Calculated properties

Calculations on an O atom (bonded to 2 In, 1 Ga and 1 Zn; 2.70 Å from the defect) at interstitial H (charge -1; as H on metal; nearest metals Zn at 1.7 Å, In at 1.8 Å, Ga at 3.0 Å, Zn at 3.0 Å and Ga at 3.5 Å) in amorphous InGaZnO4 cooled from the melt at 270 K/ps with DFT (r2SCAN) (remark: such values missed their lab check; a learned potential made the glass; usually not the lowest form at this charge) yield a C_Q(¹⁷O) of -3.19 MHz and a quadrupolar asymmetry parameter η_Q of 0.64.